formula & space group & system & theory & remark & result \\
\hline
combined attack of HF and H$_3$O⁺ in aqueous solution that cleaves the Si–N bond at a SiF-NH vertex of the Si$_4$(NH)$_6$ cage (silicon nitride cluster model, H on the other vertices) & - & associative mechanism, 3 additional explicit waters, preformed etchant complex at 1 mol/L & ωB97M-V/SMD//B3LYP-D4 & this method missed its lab check; ωB97M-V's Si-N barriers are far below those from measured etch rates & gas-phase electronic part of the Gibbs energy barrier at 25 °C 7.0 kJ/mol; continuum solvation part of the Gibbs energy barrier at 25 °C 2.0 kJ/mol; zero-point part of the Gibbs energy barrier at 25 °C 0.5 kJ/mol; thermal enthalpy part of the Gibbs energy barrier at 25 °C -3.1 kJ/mol; entropic (-TΔS) part of the Gibbs energy barrier at 25 °C 5.4 kJ/mol \\
hydroxyl-covered monoclinic HfO$_2$($\bar{1}$11) with OH densities of 2.3 nm⁻² (terminal) and 2.3 nm⁻² (bridging) & - & Hf atom (in C12H27HfO3; bonded to 3 O, and to 2 O of the surface) of the adsorbed product of the step O-H* + Hf(OtBu)4 → O-Hf(OtBu)3* + tBuOH, areal coverage of 0.76 per square nanometer & PBEsol ΔSCF on r²SCAN+rVV10 geometries & its lab check passed, but had no case like this; its calibration, in a metal, may not carry over; the product may have lower forms; less sure for a transition metal in a compound & core-level Hf 4f7/2 binding energy (from the vacuum level of the adsorbate-free surface, calibrated to one measured line) 21.02 eV \\
Ag & Fm$\bar{3}$m & 1/6[11$\bar{2}$](111) slip & r²SCAN & - & slip vector length 1.676 Å \\
aqueous cleavage of the Si-N bond of Si(NHSiH3)2F-NHSiH3 (a cluster model of silicon nitride) by NH2OH (by its O) & - & microsolvated by 3 extra waters, 1 mol/L etchant, associative route & LC-ωPBE-D3(BJ)/SMD//B3LYP-D4 & this method missed its lab check & Gibbs energy of the third transition state relative to the separated reactants (Si-N breaks, 25 °C) 43.2 kJ/mol; Gibbs energy of the product complex relative to the separated reactants (25 °C) -0.5 kJ/mol \\